Simulation summary

| Compound | Space group | Case | Theory | Result |
|---|---|---|---|---|
| TiCu2Al | No. 194 | +1.5% biaxial strain in the (0001) plane | HSEsol | DOS near EF (about ±0.2 eV) 0.252 states/eV per atom |
| InHfTi2N4 | No. 10 | +6.75% shear strain between [001] and [010] | LDA | DOS near EF (about ±0.2 eV) 0.481 states/eV per atom |
| PdAl2 | No. 225 | -1.5% biaxial strain in the (110) plane | HSE06 | DOS near EF (about ±0.2 eV) 0.325 states/eV per atom; average vF 12.41 10⁵ m/s; ΔE vs. the undeformed cell 4.948 meV per atom; average in-plane stress (σxx + σyy)/2 (tensile > 0) -2.995 GPa |
| La3RuPb | Pm-3m | - | vdW-DF-cx | DOS near EF (about ±0.2 eV) 0.607 states/eV per atom |